Simulation summary

Task: estimate the HSE03 result for Ge3Bi2SeTe5 (space group R3m, #160).
Answer: DOS within ~0.4 eV of E_F 0.212 states/eV per atom

Task: estimate the PBEsol result for Ta2MoN3 (space group P-62c, #190).
Answer: DOS within ~0.4 eV of E_F 0.394 states/eV per atom, isotropic shear modulus μ (Hill approximation) 140.9 GPa, Young's modulus E in the Hill approximation 368.8 GPa, C11 475.2 GPa, C12 263.2 GPa and C13 200.9 GPa

Task: estimate the rVV10 result for Ta2AgBr12 (space group P-1).
Answer: DOS within ~0.4 eV of E_F 0.429 states/eV per atom, isotropic shear modulus μ (Hill approximation) 8.93 GPa, Young's modulus E in the Hill approximation 23.23 GPa and isotropic Poisson ratio (VRH) 0.300

Q: What does WC give for TaNb2N3 (space group P63/mmc, #194)?
A: The DOS within ~0.4 eV of E_F is 0.217 states/eV per atom.